Computed values

formula & space group & system & theory & remark & result \\
\hline
Mo3Si & Pm-3n & Cr3Si-type structure, in shear on (001) along [010], other stresses relaxed & r²SCAN & - & length of the most stretched Mo–Si bond at 0% shear strain 2.731 Å; length of the most stretched Mo–Si bond at 1.4% shear strain 2.747 Å; length of the most stretched Mo–Si bond at 3.5% shear strain 2.774 Å; length of the most stretched Mo–Si bond at 7% shear strain 2.823 Å; length of the most stretched Mo–Si bond at 10.5% shear strain 2.874 Å; length of the most stretched Mo–Si bond at 14% shear strain 2.932 Å \\
pristine Ti(0001) & - & ordered monolayer of the thiol C6H6S (R-SH → RS* + ½ H2, R = phenyl), 3.37 molecules per nm², 1 per cell & optB88-vdW on rev-vdW-DF2 geometries & not checked against measurements; r2SCAN+rVV10's magnetism here may be an artefact; noisy by about 0.05 eV & surface work function prior to functionalisation 4.57 eV \\
CoCl2(10-14) with one added CoCl2 unit & - & ligand transfer Cl* + H(Me2amd) → Me2amd* + HCl (Me2amd = N,N'-dimethylacetamidinate), which hands Me2amd to the added Co atom (originally bonded to 4 Cl), 1.49 nm² cell & r²SCAN+rVV10 & - & ZPE correction to the activation energy from the adsorbed state -0.19 eV; ZPVE correction to the saddle-point energy relative to isolated reactants -0.10 eV; zero-point correction to the adsorption energy before reaction 0.09 eV; ZPE(separated products) − ZPE(separated reactants) -0.12 eV \\
antipolar orthorhombic (Pbca) Hf0.5Zr0.5O2 with La on 3.12% of the cation sites and F on 1.56% of the anion sites & - & stress-free, one quasi-random Zr16Hf15LaO63F cell & r²SCAN+rVV10 & - & ECN of La 6.9; mean interatomic distance from La to its bonded neighbors 2.361 Å; ECN of Hf 6.8; mean interatomic distance from Hf to its bonded neighbors 2.138 Å; ECN of Zr 6.8; mean interatomic distance from Zr to its bonded neighbors 2.149 Å \\